{"compound": "LiPbTiH6", "space_group": "F-43m", "system": "-1% biaxial strain in the (001) plane", "method": "PET-OMat-S (machine-learned potential)", "strain energy [meV/atom]": 0.543, "direction-averaged in-plane stress σ_ip (positive for tension) [GPa]": -0.756}
{"compound": "hexagonal Al2PBr", "space_group": "P-6m2", "method": "rev-vdW-DF2", "mean atomic volume [Å³ per atom]": 25.6}